Computed values

Crystal, Space group, Case, Method, Result
As₂BiIn₄N, "P3m1, #156", -, PET-MAD-S 1.6 (machine-learned potential), lowest zone-centre optic mode frequency (negative when imaginary) 24.82 cm-1
ordered Ta₀.₅Nb₀.₅Mn, "P4/mmm, #123", -, PET-OMat-S (machine-learned potential), lowest zone-centre optic mode frequency (negative when imaginary) 108.3 cm-1
Be₂Cd₂HgSe₅, "R3m, #160", -, PET-OMat-S+D3(BJ) (machine-learned potential), lowest zone-centre optic mode frequency (negative when imaginary) 12.42 cm-1
HfTi4S4Se6, P3m1, -1.2% uniaxial strain along [1-100], r²SCAN+D3(BJ), lowest zone-centre optic mode frequency (negative when imaginary) 15.25 cm-1
Nb2V3Fe, R-3m, +3% biaxial strain in the (0001) plane, HSE06 hybrid DFT, lowest zone-centre optic mode frequency (negative when imaginary) 110.5 cm-1
CsAsSTe, R3m, -, HSE06 hybrid DFT, lowest zone-centre optic mode frequency (negative when imaginary) -74.55 cm-1
Au₅Sn, "R32, #155", -, MACE-MPA-0 (machine-learned potential), lowest zone-centre optic mode frequency (negative when imaginary) 29.06 cm-1
Ba4Cd, I4/m, -, PET-OMat-S (machine-learned potential), lowest zone-centre optic mode frequency (negative when imaginary) 42.59 cm-1
ordered Hf₁.₅Zr₀.₅N, "Amm2, #38", in the unit cell of ZrTi₃N₂, r2SCAN meta-GGA, lowest zone-centre optic mode frequency (negative when imaginary) -34.29 cm-1
AuCuRhY, "Pmmm, #47", -, HSE06 hybrid DFT, lowest zone-centre optic mode frequency (negative when imaginary) 98.47 cm-1
Ga₂PtRh₃, "P2/m, #10", -, DFT (PBEsol), lowest zone-centre optic mode frequency (negative when imaginary) 64.61 cm-1
Ge₂MgPdSr, "I-4m2, #119", +3% [100]/[001] shear strain, DFT (PBEsol), lowest zone-centre optic mode frequency (negative when imaginary) 87.47 cm-1
Cu₃GeMg₃, "R-3m, #166", -, HSE06 hybrid DFT, lowest zone-centre optic mode frequency (negative when imaginary) -45.34 cm-1
CdPd₂Pt, "P4/mmm, #123", -, HSE06 hybrid DFT, lowest zone-centre optic mode frequency (negative when imaginary) 103.1 cm-1
Al₂Cs₂P₂S, "C2/m, #12", "+2% biaxial strain in (001), no Poisson relaxation", r2SCAN meta-GGA, lowest zone-centre optic mode frequency (negative when imaginary) 49.48 cm-1
cubic YOF, F-43m, -, DFT (PBEsol), lowest zone-centre optic mode frequency (negative when imaginary) 265.7 cm-1; directionally averaged lattice thermal conductivity κL at 300 K 13.17 W/mK; orientation-averaged phonon thermal conductivity at 300 K for isotopically pure material 13.17 W/mK
CoFeTa₄, "I422, #97", -, HSE06 hybrid DFT, lowest zone-centre optic mode frequency (negative when imaginary) -139.5 cm-1
MgLa2SnO6, R-3, -, r2SCAN meta-GGA, lowest zone-centre optic mode frequency (negative when imaginary) -29.35 cm-1; average ε∞ 4.280; orientationally averaged refractive index in the long-wavelength limit 2.069; birefringence Δn (ne − no) -0.076
Au₆HgPd, "I4/mmm, #139", -, PET-MAD-S 1.6 (machine-learned potential), lowest zone-centre optic mode frequency (negative when imaginary) 48.36 cm-1
NbW₄, "I4/m, #87", -, MACE-MPA-0 (machine-learned potential), lowest zone-centre optic mode frequency (negative when imaginary) 144.1 cm-1
2H-tungsten diselenide, -, +2.25% [1-100]/[11-20] shear strain, rev-vdW-DF2, lowest zone-centre optic mode frequency (negative when imaginary) 15.43 cm-1
HfTe, "I4₁md, #109", +4.5% [110]/[001] shear strain, DFT (PBEsol), lowest zone-centre optic mode frequency (negative when imaginary) 95.62 cm-1
Ba₂CdO₃, "Immm, #71", -, SevenNet-0 (machine-learned potential), lowest zone-centre optic mode frequency (negative when imaginary) -116.4 cm-1
ordered Hf₀.₅Zr₀.₅Si, "Amm2, #38", -, PET-OMAD-S (machine-learned potential), lowest zone-centre optic mode frequency (negative when imaginary) 131.8 cm-1